Task: estimate the LAK on r2SCAN geometries result for an O atom (bonded to 3 In and 1 Zn at 2.02 to 2.29 Å) in amorphous In-Zn-O with In:Zn = 5:1 (quenched structure 4, no defects) (remark: such values missed their lab check; a learned potential made the glass).
Answer: quadrupole coupling C_Q of ¹⁷O 0.86 MHz

Q: What does DFT-r2SCAN give for V_O close to the interface of SiO2 with unstrained Si0.5Ge0.5(001) (2-coordinated site (all Si) in amorphous SiO2, 3.1 Å away from interface 1) (remark: one site in one model; not converged with the cell's size; the same calculation in HSE06 missed its lab check)?
A: The effective correlation energy U (charge +1) is -1.86 eV.

Task: estimate the DFT-r2SCAN result for an N vacancy near the interface of SiO2 on the polar faces of Al0.25Ga0.75N (5.8 Å into the Al0.25Ga0.75N from interface 2, the N face, (000-1), of Al0.25Ga0.75N against SiO2, at a site bonded to 2 Al + 2 Ga) (remark: one site in one model; a metastable level in HSE06; includes a wider rearrangement of the stack; the same calculation in HSE06 missed its lab check).
Answer: transition level above valence band of Al0.25Ga0.75N (+2/+1) 0.22 eV

Q: What does HSE06 (relaxed in HSE06) give for interstitial H in amorphous In2O3 (in cells of 150 atoms) (remark: a learned potential made the glass; not checked against measurements; the RPA puts such levels lower in energy)?
A: The standard deviation over sites of the transition level (+1/-1, counting only the hydride at -1) is 0.19 eV.

Task: estimate the rev-vdW-DF2 result for H2O* dissociation to OH* + H* on CH2CHCH2/Rh(211) with 2.8 CH2CHCH2 species/nm² (A = 1.07 nm²) (remark: this method missed its lab check on clean surfaces' barriers; any barrier to entering the layer is left out).
Answer: energy of the transition state relative to the gas-phase reactant 0.26 eV

Task: estimate the optB86b-vdW on r2SCAN geometries result for Re diffusion by exchange with a vacancy in ruthenium monoaluminide in Pm-3m, cubic (Al-site substitutional–vacancy pair, vacancy also on the Al site) (remark: not checked against measurements; the vacancy wasn't relaxed in its final electronic state; in the lowest pair an atom of Ru has filled the Al vacancy and left its own site empty).
Answer: solute-vacancy binding energy (positive if they attract) 0.17 eV

Task: estimate the r2SCAN on r2SCAN+rVV10 geometries result for an N atom (bonded to 2 C and Zr, and to Si of the surface; one of 2 alike) of intact adsorbed Zr(NMe2)4 on bare NiSi (010) substrate (Pnma axes, b < a, c) (coverage 0.44 × 10¹⁴ cm⁻²) (remark: the thin slab distorts; the surface is metastable, as it has a lower form; partly dissociated, with a bond stretched by over 18%).
Answer: Bader charge of N (ground state) -1.53 e, Bader charge of N (with the core hole, counting its charge) -1.34 e and adsorbate's gain of Bader electrons with the core hole (which overstates the charge transfer) 0.45

Q: What does r2SCAN ΔSCF on r2SCAN+rVV10 geometries give for an Ir atom (in C10H14IrO4; bonded to 4 O, and to 2 O of the surface) of the adsorbed product of the step O-H* + Ir(acac)3 → O-Ir(acac)2* + Hacac on hydroxylated monoclinic HfO2(-111) surface (2.3 terminal OH/nm², 2.3 bridging OH/nm²) (coverage 0.76 × 10¹⁴ cm⁻²) (remark: its lab check passed, but had no case like this; its calibration, in a metal, may not carry over; the product may have lower forms; less sure for a transition metal in a compound)?
A: The core-level Ir 4f7/2 binding energy (from the vacuum level of the adsorbate-free surface, calibrated to one measured line) is 67.45 eV.